Calculated properties

| Formula | Symmetry | Case | Method | Remark | Result |
|---|---|---|---|---|---|
| gaseous IrF2Cl2 | - | name: dichlorodifluoroiridium | binary-encounter-Bethe (BEB) theory on Hartree-Fock orbitals with an ωB97M-V threshold | not checked against measurements; its ionization threshold is unsure; Hartree-Fock's electronic state may differ from DFT's | peak total electron-impact ionisation cross-section 11.3 Å²; electron ionization (EI) cross-section peak energy 90 eV |
| splitting of chemisorbed CH$_{3}$C into adsorbed CH$_{2}$C and a hydrogen adatom on Si-terminated NiSi$_{2}$(111) | - | - | harmonic transition-state theory on RPBE//rev-vdW-DF2 | - | log10 k$_{fwd}$ (s⁻¹) at 200 °C 3.0; log10 k$_{fwd}$ (s⁻¹) at 300 °C 4.8; log10 k$_{fwd}$ (s⁻¹) at 400 °C 6.0; log10(k$_{rev}$/s⁻¹) at 300 °C, per site at unit coverages 4.9 |
| wurtzite aluminum nitride | - | $\mathrm{Se_{N}}$, charge +1, atom: N with 5 Al at 1.92 to 2.48 Å, 4.8 Å from the defect | r2SCAN ΔSCF | such values missed their lab check | N 1s BE shift vs. pristine crystal 0.71 eV; initial-state term of ΔE$_{B}$(N 1s) (defective minus perfect crystal) 0.83 eV; final-state term of the N 1s CLS (referenced to the defect-free bulk) -0.12 eV |
| silicon-doped Hf$_{0.5}$Zr$_{0.5}$O$_{2}$ in the polar Pca2_1 phase, Si on 6.25% of cation sites | - | (001) epitaxial film, biaxial strain of -3%, alloy modelled by one Hf$_{15}$Zr$_{15}$Si$_{2}$O$_{64}$ SQS, spatially uniform switching by oxygen transit through the metal planes, via Pbcm | LDA | the same calculation in r2SCAN+rVV10 missed its lab check; real films switch at far lower fields | intrinsic coercive field for forward switching, from the steepest slope of the energy path 24.8 MV/cm; intrinsic coercive field for backward switching, from the steepest slope of the energy path 17.4 MV/cm |
| tetragonal (P42/nmc) ZrO$_{2}$:Ba with Ba at a cation-site fraction of 9.38% and compensating V_O at an O-site fraction of 4.69% | - | zero pressure, one Zr$_{29}$Ba$_{3}$O$_{61}$ SQS | r2SCAN+rVV10 | the tetragonal cell is distorted, and is tetragonal only on average | mean Z* of Ba 2.86 e; mean Z* of Zr 5.36 e; mean Z* of O -2.69 e |
| H$_{3}$PO$_{4}$-assisted water attack on the H-rich nitride or polysilazane model cluster SiH(NH$_{2}$)$_{2}$-NHSiH$_{3}$ in the aqueous phase with rupture of the Si–N bond | - | associative attack at 1 molar etchant, with 3 more water molecules included explicitly | r2SCAN-D4/SMD//B3LYP-D4 | this method missed its lab check; probably overstates the barrier, as another protonated group would leave first; ωB97M-V's Si-N barriers are far below those from measured etch rates | effective activation Gibbs energy at 25 °C (maximum rise above the lowest preceding minimum, reactants and off-path minima included) 58.9 kJ mol⁻¹; log10 of the reaction rate per bond in 1/s from the Eyring equation at 25 °C with 1 M etchant 2.5 |
| NiAl | Pm-3m | in shear on (110) along [001], other stresses relaxed | r2SCAN | - | initial shear modulus 133 GPa |
| free-standing (011) slab of polar orthorhombic (Pca21) ZrO$_{2}$ with 8 cation layers | - | P$_{s}$ along c, 1 × (OH⁻ on the + face, H⁺ on the − face) adsorbed per cell of area 38 Å² | r2SCAN+rVV10 | not checked against measurements | surface stress f along the 5.27 Å cell axis (f > 0 for tension) -0.13 N/m; transverse surface stress (90° to the 5.27 Å cell axis, tensile > 0) 3.70 N/m; magnitude of the shear component of the surface stress along the 5.27 Å axis 0.07 N/m |